Simulation summary

GGA-PBEsol run on LiScTe₂ (P3m1) (remark: doubtful) finished: ε(0) = 17.8
r2SCAN+D4 run on BeZn₃S₄ (P4̄m2) finished: ε(0) = 8.2
GGA-PBEsol run on NaCd₂InS₄ (I4̄2m) finished: ε(0) = 8.6
GGA-PBEsol run on MgZnTe2 (P-4m2), -2.25% biaxial strain in the (001) plane, other dimensions held finished: ε(0) = 9.3
r²SCAN run on In₂Al₃As₃P₂ (R3m), pressurized to 4.5 GPa finished: ε(0) = 10.6
GGA-PBEsol run on Cs₂NaIrCl₆ (Fm3̄m), +1.6% axial strain along [110] at fixed cross-section finished: ε(0) = 7.4
r²SCAN run on BaCaTiSe₄ (P4/nbm) finished: ε(0) = 7.3
GGA-PBEsol run on ScAsO₃ (R3m) finished: ε(0) = 10.0
GGA-PBEsol run on cubic BaZrO₃ (Pm3̄m) finished: ε(0) = 74.1 [expt.: static permittivity 43 (perovskite, 298 K)]
GGA-PBEsol run on YTlTe₂ (R3̄m) (remark: doubtful) finished: ε(0) = 21.9
r²SCAN run on CsRbLa2O4 (P-6m2), +3% biaxial strain in the (0001) plane, other dimensions held finished: ε(0) = 26.3
r2SCAN+D3(BJ)-ATM run on ilmenite-type ZnGeO₃ (R3̄) finished: ε(0) = 13.8
SOGGA run on Li₆PO₅I (F4̄3m) finished: ε(0) = 7.8
GGA-PBEsol run on Cs₃BS₃ (P6₃/m) finished: ε(0) = 4.0
GGA-PBEsol run on 15R-ZnS (R3m), +1.6% biaxial strain in the (0001) plane, other dimensions held finished: ε(0) = 9.3 [expt.: unstrained ZnS (phase not stated): static permittivity 8.7 (polycrystal, 298 K, DC)]
GGA-PBEsol run on LiGeP (P3m1) finished: ε(0) = 23.5
r²SCAN run on Be₂CdZn₂S₅ (R3m) finished: ε(0) = 8.6
r²SCAN run on Al2STeSe (Cc) finished: ε(0) = 8.1
r2SCAN+D4 run on Mg2PN3 (Cmc21) finished: ε(0) = 9.1
r²SCAN run on NaTlSeTe (I212121), on the lattice of NaInSeTe (remark: doubtful) finished: ε(0) = 12.5
GGA-PBEsol run on Tl₂FBr (R3̄m) finished: ε(0) = 33.7
GGA-PBEsol run on Cs4Au2PSb (Amm2) (remark: doubtful) finished: ε(0) = 14.5
GGA-PBEsol run on KInO₂ (R3̄m), lattice parameters set to KLuO₂ values finished: ε(0) = 11.4
GGA-PBEsol run on Zn₂As₂O₇ (C2/c) finished: ε(0) = 9.5